First-principles data

trigonal CuNiIr (space group P3m1, #156)
functional: WC
N(E) within ~0.2 eV of E<sub>F</sub>: 1.239 states/eV per atom
average Fermi velocity: 2.697 10⁵ m/s
spin polarization near E<sub>F</sub>: -13.14 %
largest local spin magnetic moment μ<sub>spin</sub>: 0.436 μ_B

L12 Rh<sub>3</sub>Ti, under uniaxial strain of +3% in the [001] direction
functional: DFT (PBEsol)
N(E) within ~0.2 eV of E<sub>F</sub>: 0.937 states/eV per atom
average Fermi velocity: 4.024 10⁵ m/s
strain energy E<sub>s</sub>: 9.798 meV/atom
applied uniaxial stress (σ > 0 for tension): 7.518 GPa

Y2FeZnC (space group P4/mmm)
functional: HSE12s
N(E) within ~0.2 eV of E<sub>F</sub>: 0.385 states/eV per atom
isotropic shear modulus μ (Hill approximation): 70.23 GPa
modulus of elasticity (Hill average): 173.4 GPa
C<sub>11</sub>: 242.2 GPa
C<sub>12</sub>: 11.67 GPa
C<sub>13</sub>: 33.17 GPa

orthorhombic Pd<sub>2</sub>Ta (space group Cmcm, #63), (001) biaxial strain, ε = +0.8%
functional: WC
N(E) within ~0.2 eV of E<sub>F</sub>: 0.671 states/eV per atom

tetragonal Ni<sub>4</sub>Ta (space group I4/m, #87)
functional: DFT (PBEsol)
N(E) within ~0.2 eV of E<sub>F</sub>: 1.190 states/eV per atom
isotropic shear modulus μ (Hill approximation): 84.40 GPa
modulus of elasticity (Hill average): 226.7 GPa
C<sub>11</sub>: 332.2 GPa
C<sub>12</sub>: 180.7 GPa
C<sub>13</sub>: 207.8 GPa

MnCr7 (space group I4/mmm)
functional: r²SCAN+rVV10
remark: doubtful
N(E) within ~0.2 eV of E<sub>F</sub>: 0.373 states/eV per atom
spin polarization near E<sub>F</sub>: 61.25 %
largest local spin magnetic moment μ<sub>spin</sub>: 3.416 μ_B

orthorhombic Ni<sub>4</sub>Fe (space group Immm, #71), (100) biaxial strain, ε = +3%
functional: WC
N(E) within ~0.2 eV of E<sub>F</sub>: 1.218 states/eV per atom
spin polarization near E<sub>F</sub>: -73.32 %
largest local spin magnetic moment μ<sub>spin</sub>: 2.756 μ_B

inverse Heusler GaNiMn<sub>2</sub> (space group F-43m, #216)
functional: HSEsol
N(E) within ~0.2 eV of E<sub>F</sub>: 0.116 states/eV per atom
spin polarization near E<sub>F</sub>: 98.85 %
largest local spin magnetic moment μ<sub>spin</sub>: 4.245 μ_B

cubic LaAg (space group Pm-3m, #221)
functional: HSE06 hybrid DFT
N(E) within ~0.2 eV of E<sub>F</sub>: 0.599 states/eV per atom
average Fermi velocity: 7.124 10⁵ m/s

monoclinic WZrS<sub>4</sub> (space group P2/m, #10)
functional: vdW-DF3-opt2
N(E) within ~0.2 eV of E<sub>F</sub>: 0.537 states/eV per atom

rhombohedral AlGa<sub>4</sub>N<sub>2</sub>As<sub>3</sub> (space group R3m, #160)
functional: DFT-LDA
N(E) within ~0.2 eV of E<sub>F</sub>: 0.096 states/eV per atom

tetragonal Pd<sub>2</sub>Nb<sub>3</sub> (space group I4/mmm, #139), (001) biaxial strain, ε = +1.5%
functional: AM05
N(E) within ~0.2 eV of E<sub>F</sub>: 0.826 states/eV per atom

BaIrZn3 (space group I4mm)
functional: vdW-DF
N(E) within ~0.2 eV of E<sub>F</sub>: 0.451 states/eV per atom

rhombohedral BiCu<sub>3</sub>Mg<sub>2</sub> (space group R-3m, #166)
functional: HISS
N(E) within ~0.2 eV of E<sub>F</sub>: 0.275 states/eV per atom

tetragonal AuTi<sub>3</sub> (space group I4/mmm, #139)
functional: rev-vdW-DF2
N(E) within ~0.2 eV of E<sub>F</sub>: 1.405 states/eV per atom

tetragonal Co<sub>3</sub>Ru<sub>3</sub>WTa (space group P4mm, #99)
functional: TM
N(E) within ~0.2 eV of E<sub>F</sub>: 0.823 states/eV per atom

tetragonal Rh<sub>2</sub>LaB<sub>2</sub>P (space group I4/mmm, #139)
functional: DFT-LDA
N(E) within ~0.2 eV of E<sub>F</sub>: 0.113 states/eV per atom

trigonal Al<sub>4</sub>CuRh (space group P3m1, #156)
functional: HSE06 hybrid DFT
N(E) within ~0.2 eV of E<sub>F</sub>: 0.317 states/eV per atom

tetragonal Pt<sub>2</sub>KP<sub>2</sub> (space group I4/mmm, #139)
functional: rVV10
N(E) within ~0.2 eV of E<sub>F</sub>: 0.460 states/eV per atom

tetragonal Al<sub>5</sub>RhTi (space group P4/mmm, #123)
functional: WC
N(E) within ~0.2 eV of E<sub>F</sub>: 0.394 states/eV per atom

hexagonal molybdenum mononitride (MoN) (space group P6<sub>3</sub>/mmc, #194), (10-10) biaxial strain, ε = -1.2%
functional: optB88-vdW
N(E) within ~0.2 eV of E<sub>F</sub>: 0.380 states/eV per atom

WS (space group P-6m2)
functional: r2SCAN meta-GGA
N(E) within ~0.2 eV of E<sub>F</sub>: 0.817 states/eV per atom
average Fermi velocity: 5.788 10⁵ m/s

HgSnBiAs (space group I212121)
functional: DFT (PBEsol)
N(E) within ~0.2 eV of E<sub>F</sub>: 0.153 states/eV per atom

rhombohedral Al<sub>4</sub>Pt<sub>2</sub>Co (space group R-3m, #166)
functional: DFT (PBEsol)
N(E) within ~0.2 eV of E<sub>F</sub>: 0.184 states/eV per atom
isotropic shear modulus μ (Hill approximation): 85.20 GPa
modulus of elasticity (Hill average): 219.1 GPa
C<sub>11</sub>: 290.9 GPa
C<sub>12</sub>: 117.8 GPa
C<sub>13</sub>: 109.1 GPa

orthorhombic TaSi<sub>3</sub>CGe<sub>3</sub> (space group Pmm2, #25)
functional: r2SCAN meta-GGA
N(E) within ~0.2 eV of E<sub>F</sub>: 0.360 states/eV per atom

orthorhombic HgSn<sub>3</sub>S<sub>4</sub> (space group Cmmm, #65)
functional: HSE06 hybrid DFT
N(E) within ~0.2 eV of E<sub>F</sub>: 0.095 states/eV per atom

orthorhombic ReHfB<sub>2</sub> (space group Amm2, #38)
functional: rev-vdW-DF2
N(E) within ~0.2 eV of E<sub>F</sub>: 0.433 states/eV per atom
average Fermi velocity: 4.318 10⁵ m/s

orthorhombic InAgAuPd (space group Pmmm, #47), using the PdAuCuIn cell parameters
functional: TPSS
N(E) within ~0.2 eV of E<sub>F</sub>: 0.360 states/eV per atom
average Fermi velocity: 7.926 10⁵ m/s

tetragonal Nb<sub>3</sub>Ta<sub>2</sub>Ti (space group P4/mmm, #123), under uniaxial strain of -1.5% in the [110] direction
functional: OFR2
N(E) within ~0.2 eV of E<sub>F</sub>: 1.646 states/eV per atom
strain energy E<sub>s</sub>: 1.247 meV/atom
applied uniaxial stress (σ > 0 for tension): -1.511 GPa

HfCuNiAl (space group P63mc)
functional: WC
N(E) within ~0.2 eV of E<sub>F</sub>: 0.566 states/eV per atom

tetragonal NiRh<sub>2</sub>Ti (space group P4/mmm, #123)
functional: DFT (PBEsol)
N(E) within ~0.2 eV of E<sub>F</sub>: 0.907 states/eV per atom
average Fermi velocity: 3.384 10⁵ m/s
isotropic shear modulus μ (Hill approximation): 128.1 GPa
modulus of elasticity (Hill average): 327.1 GPa
C<sub>11</sub>: 373.6 GPa
C<sub>12</sub>: 170.0 GPa

orthorhombic Sn<sub>8</sub>AuAg (space group C222, #21)
functional: r2SCAN meta-GGA
N(E) within ~0.2 eV of E<sub>F</sub>: 0.428 states/eV per atom